First-principles data

compound	space group	case	functional	remark	result
3C-CSi	F-43m	point defect Sc(Si), most stable configuration of each charge state	DD-r²SCAN	the spin is unsure; not checked against measurements	ε(+1/0) − Ev 0.21 eV; ∂(ε(+1/0) − E_VBM)/∂P 2 meV/GPa; linear pressure coefficient of E_CBM − ε(+1/0) -3 meV/GPa
θ-Al2O3	-	(Hf(Al) + F(O)) complex, most stable configuration of each charge state	DD-r²SCAN	not checked against measurements	ε(-1/-2) − Ev 7.46 eV; ∂(ε(-1/-2) − E_VBM)/∂P 12 meV/GPa; linear pressure coefficient of E_CBM − ε(-1/-2) 33 meV/GPa
initially bare Rh(111), after adsorbing 1.3 I per nm²	-	reaction 1/2 I2(g) → I(surface), 0.75 nm² cell	RPBE//r²SCAN+rVV10	r2SCAN+rVV10 missed its lab check; its electronic state is in doubt; r2SCAN+rVV10's magnetism here may be an artefact	mean energy of reaction for building up this coverage from zero -1.62 eV
a single H adatom on Zr(0001)	-	-	DFT-PBEsol	not checked against measurements	E_ads (vs. isolated atom, negative = bound) -3.475 eV
Pt single atom on free-standing 1H-phase MoS2 monolayer with one Re dopant occupying one Mo site	-	-	HSE06+rVV10 on r²SCAN+rVV10 geometries	the same calculation in r2SCAN+rVV10 missed its lab check; a lower state that displaces an atom of the sheet isn't counted	energy of the lowest-energy site referenced to the adatom on the pristine sheet 0.02 eV
monoclinic HfO2	P2_1/c	(V(O) + Ba(Hf)) complex, charge -1, spin 1/2, on the O site with 3 Hf at a mean 2.08 Å, about C1 symmetry, nucleus: Ba with 8 O at 2.38 to 3.37 Å, part of the defect, 3.54 Å from the atom with the most spin	PBEsol on HSE06 geometries	the isotropic part lacks core polarization	isotropic ¹³⁷Ba hyperfine coupling a 438 MHz; anisotropic ¹³⁷Ba hyperfine parameter b (A∥ = a + 2b) 44.7 MHz
bare rutile-phase TiO2 (110) substrate	-	C atom (in C2H6N; bonded to 3 H and N; one of 2 alike) of the adsorbed product of the step Hf(NMe2)4 → Hf(NMe2)3* + NMe2*, adsorbate coverage of 0.87 per nm²	PBEsol ΔSCF on r²SCAN+rVV10 geometries	not checked against measurements; the product may have lower forms	core-level C 1s binding-energy shift relative to C bonded to 3 H and N in gaseous Hf(NMe2)4, a mean over 8 such atoms 0.26 eV
amorphous In-Zn oxide (In:Zn = 2:1)	-	In atom (bonded to 5 O; to 6 O without the defect; 2.04 Å from the defect) at an O vacancy (charge +2; the missing O was bonded to 3 In; nearest metals In at 2.0 Å, In at 2.0 Å, In at 2.2 Å, In at 3.4 Å and In at 3.4 Å)	LAK on r²SCAN geometries	such values missed their lab check, which had only other elements; a learned potential made the glass	quadrupole coupling constant C_Q of ¹¹⁵In -115 MHz
near-interface Si dangling bond (back bonds: 2 Si, 1 O) in HfO2 on Si(001)	-	0.6 Å into the Si from interface 2, the lower (001) face of Si against HfO2, total charge -1, reaction: Si-H → bare Si + H in a nearby bond	DFT-HSE06	one path at one site in one model; a carrier stays in the bands, so the reacting atoms have another charge; this method missed its lab check	forward activation energy 2.66 eV; activation energy of the reverse reaction 0.51 eV; energy change of the reaction (products minus reactants) 2.14 eV
h-BN	-	(C(N) + Be(B)) complex, at the measured lattice, charge 0, spin 1, about C2v symmetry, nucleus: B with 2 N at 1.42 to 1.44 Å and 1 C at 1.50 Å, 1.5 Å from the atom with the most spin, mean of 2 alike	DFT-HSE06	the ground state is unsure; in a test radical the isotropic part was over 25% off the all-electron value	principal ¹¹B hyperfine coupling constant of smallest magnitude -2.70 MHz; ¹¹B principal hyperfine component A2 (intermediate in magnitude) -12.7 MHz; largest-magnitude principal value of the ¹¹B hyperfine tensor -13.7 MHz; core-polarization correction to the ¹¹B Fermi-contact hyperfine coupling -0.80 MHz
gaseous Pt(O2CH)	-	name: (formato)platinum	binary-encounter-Bethe (BEB) theory on G0W0 levels//ωB97X-D3(BJ)	not checked against measurements	ionization rate constant Kiz for Maxwellian electrons at Te = 2 eV 5.5e-16 m³/s; ionization rate constant Kiz for Maxwellian electrons at Te = 3 eV 3.8e-15 m³/s; ionization rate constant Kiz for Maxwellian electrons at Te = 5 eV 2.1e-14 m³/s; ionization rate constant Kiz for Maxwellian electrons at Te = 10 eV 9.7e-14 m³/s
beta-Ga2O3	C2/m	point defect O(i), total spin moment of 0 μB in the 0 charge state and 1 μB in the -1 charge state, with a metastable structure in the 0 charge state	DFT-HSE06	one charge is never the lowest (negative U)	ε(0/-1) − Ev 3.52 eV; Ec − ε(0/-1) 0.69 eV
Si4O5N2/Si(001)	-	Si dangling bond (backed by two N and one O) with added Cl (charge 0; 4.2 Å into the amorphous Si4O5N2 from the interface; nearest its centre are Cl at 1.0 Å, Si at 1.0 Å and O at 2.1 Å) in a stack	PBEsol on HSE06 geometries	atoms' shifts narrowly missed their lab check; one small model of the interface	change in initial-state Si 2p binding energy caused by the defect at one atom 2.9 Å from its centre -0.01 eV; change in initial-state O 1s binding energy caused by the defect at one atom 2.9 Å from its centre -0.27 eV; change in initial-state O 1s binding energy caused by the defect at one atom 3.3 Å from its centre -0.04 eV; change in initial-state Si 2p binding energy caused by the defect at one atom 3.4 Å from its centre 0.05 eV; change in initial-state O 1s binding energy caused by the defect at one atom 3.5 Å from its centre 0.03 eV; change in initial-state Si 2p binding energy caused by the defect at one atom 3.5 Å from its centre 0.04 eV
amorphous ZrSiO4	-	reaction Si-O + H2 → Si-H + H-O of one molecule with one Si-O bond, at one 1.59 Å bond picked for a low transition state, with the attacked Si bonded to 4 O, and the leaving O to 1 Si and 1 Zr at an angle of 126° to the bond	PBE0-D3(BJ) on r²SCAN+rVV10 geometries	the same calculation in r2SCAN+rVV10 missed its lab check on reaction energies; a learned potential made the glass; other bonds change too; the search is unsure in glasses with a metal; the attacked bond doesn't fully break	energy of reaction from the separated gas molecule and glass, negative when energetically favored 1.08 eV
pristine Ta(110) surface	-	reaction NH2* → NH* + H* (ligand's decomposition on a metal; following NH3 → NH2* + H), 1.23 nm² simulation cell	rev-vdW-DF2//r²SCAN+rVV10	not checked against measurements	reaction barrier 0.19 eV; reverse reaction barrier 1.75 eV
2H-MoSe2 (P63/mmc) substitutionally doped with titanium to 6.7×10²⁰ cm⁻³ (4.17% of the molybdenum sites)	-	layered bulk crystal, periodic neutral dopants, pristine r2SCAN+rVV10 cell, no SOC	LAK on r²SCAN+rVV10 geometries	not checked against measurements	change in energy with doping of the lowest level arising from valence band edge splitting -0.516 eV; share of the valence-band-edge spectral weight in the lowest split level 12 %; valence band edge shift due to doping (second split component from the bottom) 0.139 eV; second-lowest-sublevel spectral weight of the split valence band edge Ev 86 %